{"formula": "InGeTe3", "sg": "R-3, #148", "case": "sheet, 2-layer slab", "xc": "HSE06+D3", "cleavage energy [J m-2]": 0.22}
{"formula": "ordered MoS0.25Se1.25Te0.5", "sg": "P1, #1", "case": "neutral S antisite on the Mo site (site 1 of 4), supercell size: 24 atoms", "xc": "r²SCAN+SOC", "remark": "doubtful", "calculated gap between the highest occupied and lowest unoccupied levels [eV]": 0.098}
{"formula": "K6AsBi", "sg": "P-6m2, #187", "xc": "PET-OMat-S (machine-learned potential)", "Voigt–Reuss–Hill shear modulus [GPa]": 5.26, "E_Hill [GPa]": 13.58, "c11 [GPa]": 19.07, "c12 [GPa]": 10.53, "c13 [GPa]": 3.43, "c33 [GPa]": 24.70}
{"formula": "SnCu3", "sg": "Pm-3m, #221", "xc": "rMS-RPBEl", "density of electronic states g(E) within roughly 0.2 eV on either side of the Fermi level [states/eV per atom]": 0.274, "mean carrier speed at the Fermi energy [10⁵ m/s]": 11.06}
{"formula": "ZnCr2Te4", "sg": "Fd-3m", "case": "neutral Cr vacancy, 28-atom cell", "xc": "r²SCAN+rVV10", "density of electronic states g(E) within roughly 0.4 eV on either side of the Fermi level [states/eV per atom]": 0.315, "spin polarisation near the Fermi level [%]": 30.95, "net spin magnetic moment per cell [μB]": 18.89, "largest atomic spin magnetic moment [μB]": 3.292}
{"formula": "NaCuZrTe3", "sg": "Pnma", "case": "(001) surface, 5.4 Å film", "xc": "r2SCAN", "conduction band minimum below the vacuum level [eV]": 4.06}
{"formula": "ZnPt3Ca2", "sg": "R-3m, #166", "case": "neutral O interstitial, supercell size: 24 atoms", "xc": "r2SCAN", "maximum atomic displacement in the host lattice [Å]": 0.218}
{"formula": "SnGe5Si2", "sg": "I-4", "case": "In substituting for Sn, 20% In", "xc": "HSE06", "remark": "doubtful: differences from other cells or methods may come from unequal k-meshes, smearings or other settings", "calculated largest energy gap near the Fermi level [eV]": 0.654}
{"formula": "ZnRu4Ti3", "sg": "R-3m, #166", "xc": "PET-MAD-S 1.6 (machine-learned potential)", "remark": "without LO-TO splitting", "highest optical phonon frequency at Γ [1/cm]": 282}
{"formula": "Mo3Ti(010) surface", "sg": "Cmmm, #65", "case": "11.2 Å thick", "xc": "TASK", "workfunction [eV]": 4.11}
{"formula": "ordered WS1.5Te0.5", "sg": "Cm, #8", "case": "sheet, 2-layer slab", "xc": "r²SCAN-L", "remark": "doubtful", "conduction band minimum below the vacuum level [eV]": 5.14}
{"formula": "HfSrBaSe4", "sg": "Pm, #6", "xc": "MACE-MPA-0+D3(BJ) (machine-learned potential)", "remark": "doubtful: the cell and its end members may not have kept one structure", "mixing enthalpy with respect to P21/m Ba2HfSe4 and P21/m Sr2HfSe4 [meV/atom]": 12.57}
{"formula": "RhZn2Al6", "sg": "P-62m", "case": "(10-10) surface, 12.3 Å film", "xc": "HSE06", "density of electronic states g(E) within roughly 0.2 eV on either side of the Fermi level [states/eV per atom]": 0.279}
{"formula": "Ti5Ge2Si", "sg": "Fmmm, #69", "xc": "r2SCAN", "cell length a [Å]": 9.351, "cell parameter along the b axis [Å]": 9.353, "c [Å]": 11.58}
{"formula": "D022 tantalum trialuminide", "sg": "I4/mmm, #139", "case": "Fe-on-Al substitution (site 1 of 2), sublattice concentration 1/27", "xc": "SevenNet-l3i5 (machine-learned potential)", "energy of substitution [eV]": 1.03}
{"formula": "ordered Rb0.5K0.5Na0.5Li0.5Te", "sg": "Pmm2, #25", "xc": "PBEsol", "V/N [Å³ per atom]": 33.1}
{"formula": "potassium lanthanum sulfide (KLaS2)", "sg": "R-3m, #166", "case": "(11-20) surface plane, 12.7 Å thick", "xc": "PBEsol", "conduction band minimum below the vacuum level [eV]": 2.10}
{"formula": "MnCd4S5", "sg": "I-4, #82", "xc": "HSE06", "calculated largest energy gap near the Fermi level [eV]": 1.961, "calculated gap between the highest occupied and lowest unoccupied levels [eV]": 1.961, "largest atomic spin magnetic moment [μB]": 4.452}
{"formula": "Al3Ag5(11-20) surface", "sg": "R3m, #160", "case": "4.4 Å thick", "xc": "HSE06", "calculated bandgap [eV]": 0.00}
{"formula": "Nb2Cu3O8", "sg": "P-1, #2", "xc": "PBEsol", "remark": "not the ground state", "V/N [Å³ per atom]": 11.4}
{"formula": "lithium niobite (LiNbO2)", "case": "Pb-on-Nb substitution, sublattice concentration 1/8", "xc": "vdW-DF2", "remark": "doubtful: the moment doesn't fit the electron count, so bands are partly filled on this k-mesh", "net spin magnetic moment per cell [μB]": 0.872, "largest atomic spin magnetic moment [μB]": 0.152}
{"formula": "MoHfGe(100) surface", "sg": "Pnma, #62", "case": "13.9 Å thick", "xc": "PBEsol", "density of electronic states g(E) within roughly 0.2 eV on either side of the Fermi level [states/eV per atom]": 0.527}
{"formula": "Ir3Ti4", "sg": "P63/m, #176", "case": "neutral Ir antisite on the Ti site (next to 5 Ir and 7 Ti), supercell size: 28 atoms, chemical potential limit: Ti-rich", "xc": "HSE06", "remark": "doubtful: it includes the strain energy of another functional's geometry", "formation energy E_f [eV]": 1.79}
{"formula": "ferrous fluoride (FeF2)", "sg": "C2/m, #12", "case": "(110) surface plane, 6.5 Å thick", "xc": "HSE06", "remark": "not the ground state", "conduction band minimum below the vacuum level [eV]": 2.61}
{"formula": "KHI2", "sg": "I4/mcm", "xc": "AM05", "CBM effective mass [m_e]": 0.31}
{"formula": "Ti3Ge", "sg": "Cmcm", "case": "(110) surface, 10.0 Å film", "xc": "HSE06", "workfunction [eV]": 3.56}
{"formula": "Tl3Cs2Br5", "sg": "C2/m, #12", "xc": "r2SCAN", "E_f [eV per atom]": -1.47}
{"formula": "Ni3PtSr2Ge4", "sg": "P-4m2, #115", "xc": "PBEsol", "density of electronic states g(E) within roughly 0.4 eV on either side of the Fermi level [states/eV per atom]": 0.568}
{"formula": "TlKRb2Br4", "sg": "P2/m, #10", "case": "neutral K antisite on the Rb site (site 2 of 2), supercell size: 32 atoms", "xc": "WC", "calculated largest energy gap near the Fermi level [eV]": 3.665, "calculated gap between the highest occupied and lowest unoccupied levels [eV]": 3.665}
{"formula": "Rh3HfGe2", "sg": "P63/mmc, #194", "case": "neutral Hf antisite on the Rh site (14-fold site), supercell size: 36 atoms", "xc": "r²SCAN+D3(BJ)", "density of electronic states g(E) within roughly 0.4 eV on either side of the Fermi level [states/eV per atom]": 0.374}
{"formula": "4H-silicon carbide", "case": "Fe-on-Si substitution (site 2 of 2), sublattice concentration 1/16", "xc": "MACE-MPA-0 (machine-learned potential)", "energy of substitution [eV]": 2.76}
{"formula": "Cd3Mg3Se2Te4", "sg": "P3m1, #156", "case": "Na-on-Mg substitution (site 2 of 3), sublattice concentration 1/9", "xc": "PBEsol", "energy of substitution [eV]": 1.48}